First-principles data

anatase-type ZrO₂(110) surface, film thickness 5.6 Å by GGA-PBEsol -> ionization potential 6.7 eV
W₂S₃Te in No. 26, freestanding sheet, 2 layers thick by LDA+SOC (remark: doubtful) -> ionization potential 4.1 eV
B3Sb2As in Imm2, (100) surface, 7.2 Å film by LDA -> ionization potential 5.2 eV
InAl₄As₄Sb(010) surface in No. 44, film thickness 4.1 Å by GGA-PBE -> ionization potential 5.0 eV
K₄HgP₂(112̄0) surface in No. 166, film thickness 5.6 Å by r²SCAN -> ionization potential 2.1 eV
1T-HfS₂, freestanding sheet, 2 layers thick by HSE06 -> ionization potential 6.9 eV
InGaSe2 in P3m1, sheet, 4 layers by r2SCAN+D3(BJ) (remark: doubtful) -> ionization potential 5.9 eV
InScAl₂O₆(001) surface in No. 14, film thickness 10.3 Å by GGA-PBE -> ionization potential 6.9 eV
costibite CoSbS(100) surface, film thickness 3.6 Å by GGA-PBE -> ionization potential 4.8 eV
InGa2SbAs2 in P3m1, (11-20) surface, 8.6 Å film by HSE06 -> ionization potential 5.2 eV
TiPtSe₂Te₂ in No. 8, freestanding sheet, 1-layer-thick film by LDA (remark: doubtful) -> ionization potential 5.0 eV
Cd₃HgZnTe₅(010) surface in No. 8, film thickness 6.8 Å by PBE+D3(BJ) -> ionization potential 5.1 eV
GeSb₂Se₂Te₂ in No. 160, freestanding sheet, 1-layer-thick film by rev-vdW-DF2 (remark: doubtful) -> ionization potential 5.9 eV
NaCl, (001) film, about 14 Å thick, with K for the outermost Na by r²SCAN -> ionization potential 5.8 eV
HfO₂(010) surface in No. 18, film thickness 10.3 Å by HSEsol -> ionization potential 5.3 eV
CdCl₂ in No. 115, freestanding sheet, 5 layers thick by PBE+D3(BJ) -> ionization potential 7.8 eV